DFT results

1. Ti2V2C3N (R-3m), (11-20) surface plane, thickness t = 7.4 Å: SevenNet-l3i5 (machine-learned potential) surface energy 3.1 J/m²
2. Pd2Ni2Zn3 (R-3m), (110) surface plane, thickness t = 10.5 Å: mBEEF (remark: doubtful: it includes the strain energy of another functional's geometry) surface energy 1.4 J/m²
3. TaPd3 (P21/m), (001) surface plane, thickness t = 9.0 Å: PET-MAD-S 1.6 (machine-learned potential) surface energy 1.9 J/m²
4. Ru4Rh (P-3m1), (10-10) surface plane, thickness t = 9.3 Å: WC (remark: doubtful: it includes the strain energy of another functional's geometry) surface energy 3.2 J/m²
5. LaFeCN (P4/nmm), (100) surface plane, thickness t = 9.0 Å: DFT-HSE06 (remark: doubtful: it includes the strain energy of another functional's geometry) surface energy 1.7 J/m²
6. Cs2PoAt6 (Fm-3m), (111) surface plane, thickness t = 20.7 Å: optB88-vdW (remark: doubtful: it includes the strain energy of another functional's geometry) surface energy 0.2 J/m²
7. Y4PtZn2Al (R-3m), (11-20) surface plane, thickness t = 7.5 Å: DFT-r2SCAN surface energy 1.1 J/m²
8. Pt2NiGe4 (R-3m), (11-20) surface, 5.9 Å film: MACE-MPA-0 (machine-learned potential) surface energy 0.9 J/m²
9. ordered Mg0.5Cd0.5S (P-4m2), (100) surface plane, thickness t = 18.3 Å: DFT-HSE06 surface energy 0.5 J/m²
10. Co5Pd3 (R3m), (11-20) surface plane, thickness t = 6.5 Å: r2SCAN+rVV10 (remark: doubtful: it includes the strain energy of another functional's geometry) surface energy 2.2 J/m²
11. CaIrCoSi2 (I-4m2), (100) surface plane, thickness t = 7.9 Å: HSEsol (remark: doubtful: it includes the strain energy of another functional's geometry) surface energy 2.2 J/m²
12. Sr4SnP (P4/mmm), (101) surface plane, thickness t = 4.4 Å: MS-B86bl (remark: doubtful: it includes the strain energy of another functional's geometry) surface energy 0.3 J/m²